{"compound": "AgCuZnAlS4", "space_group": "I-4", "method": "r2SCAN+rVV10", "volume [Å³/atom]": 19.6}
{"compound": "Zn3BeS4", "space_group": "I-42m", "system": "temperature: 300", "method": "Boltzmann equation in r2SCAN", "mean lattice thermal conductivity in r2SCAN at 300 K [W/(m K)]": 18.9, "lattice thermal conductivity in its worst direction at 300 K by the Boltzmann equation in r2SCAN [W/(m K)]": 18.53, "ratio of the best direction's lattice thermal conductivity to the worst's at 300 K by the Boltzmann equation in r2SCAN": 1.07, "mean width of the phonons, as a share of their frequency, at 300 K by the Boltzmann equation in r2SCAN [%]": 0.75, "share of the lattice thermal conductivity that is tunnelling between modes at 300 K by the Boltzmann equation in r2SCAN [%]": 0.55}
{"compound": "ScSbO3", "space_group": "R-3", "method": "optB86b-vdW", "magnetic moment [μB/atom]": 0.00}
{"compound": "ZnLu2S4", "space_group": "P-3m1", "system": "gap: HSE06, wavelength: 589, thickness: 500", "method": "r2SCAN+rVV10", "calculated Kane energy of the transition across the least direct gap [eV]": 0.41}
{"compound": "CuBSe2", "space_group": "P-4m2", "system": "(112) surface", "method": "r²SCAN", "ionization potential [eV]": 4.95}
{"compound": "Al7Ga3Se15", "space_group": "Cc", "method": "Meep, on r2SCAN with the gap of HSE06", "wire-grid extinction ratio at 193 nm [dB]": 30.2, "wire-grid transmittance at 193 nm [%]": 27}
{"compound": "BeNaN", "space_group": "R3m", "method": "vdW-DF3-opt2", "formation energy [eV/atom]": -0.60}
{"compound": "GaAuMg", "space_group": "Pnma", "system": "(1 1 0) facet", "method": "r²SCAN", "surface energy [J/m2]": 0.91}
{"compound": "CuP3", "space_group": "Im-3", "method": "r²SCAN", "formation energy [eV/atom]": -0.03}
{"compound": "Ni6FeMn", "space_group": "P-6m2", "method": "r²SCAN", "volume [Å³/atom]": 11.0}
{"compound": "NbTiScB6", "space_group": "P6mm", "method": "r²SCAN", "phonon-limited resistivity at 300 K along the best direction in r2SCAN [μΩ cm]": 13.94}
{"compound": "W3Ta2OsGa2Mg2Sr2Ba8O30", "space_group": "Immm", "method": "r2SCAN+U, of the electrons alone, at long wavelengths", "refractive index": 2.537, "birefringence": 0.741}
{"compound": "Ti9SiO20", "space_group": "I-4", "method": "r2SCANh", "volume [Å³/atom]": 11.0}
{"compound": "InAgSr2P2H2", "space_group": "P-4m2", "method": "r²SCAN", "formation energy [eV/atom]": -0.65}
{"compound": "Si26BC24N", "space_group": "Pm", "method": "r²SCAN", "bulk modulus [GPa]": 222}
{"compound": "cubic SnO2", "space_group": "Pa-3", "system": "(2 0 1) facet", "method": "r2SCAN+rVV10", "surface energy [J/m2]": 1.75}
{"compound": "Re2WHfN6", "space_group": "Cmcm", "method": "r²SCAN", "volume [Å³/atom]": 11.3}
{"compound": "PaInO3", "space_group": "R3m", "system": "no spin", "method": "r2SCANh", "volume [Å³/atom]": 16.5}
{"compound": "Ni5Ba6O15", "space_group": "R32", "method": "r2SCAN+U", "volume [Å³/atom]": 13.9}
{"compound": "PtCu4", "space_group": "I4/m", "system": "(121) surface", "method": "r²SCAN", "surface energy [J/m2]": 1.54}
{"compound": "CrGaO3", "space_group": "R3c", "system": "temperature: 300", "method": "HSE", "share of the heat-carrying phonons' scattering that is by four-phonon collisions at 300 K by the Boltzmann equation in HSE06 [%]": 4.5, "free path beyond which half of the heat is carried at 300 K by the Boltzmann equation in HSE06 [nm]": 90.9}
{"compound": "Cu24OTe16", "space_group": "Pmm2", "method": "r²SCAN", "density [g/cm³]": 7.58, "energy above competing phases [meV/atom]": 93, "cohesive energy [eV/atom]": 3.26, "states at Fermi level [per eV per atom]": 0.44}
{"compound": "SnPbS3", "space_group": "Pnma", "system": "carriers: electrons", "method": "HSE06 with spin-orbit coupling where it matters", "electron effective mass [m_e]": 0.53}
{"compound": "SnSb2", "space_group": "P-3m1", "method": "r2SCAN+rVV10", "volume [Å³/atom]": 28.6}